Computed values

formula; case; method; remark; energy of the molecule beside the bond before it reacts (relative to the free gas and the empty glass) [eV]
hydrogenated amorphous SiCN with 39 atomic percent hydrogen (simulated as Si36N22C28H54); reaction Si-N + H2O → Si-OH + H-N of one molecule with one Si-N bond, one representative scissile bond of 1.77 Å making angles of 113° and 119° at N, first shells: 1 N and 3 C around the attacked Si, 3 Si around the leaving N; rev-vdW-DF2 on r2SCAN+rVV10 geometries; "not checked against measurements; the glass is a bond-switching model"; -0.43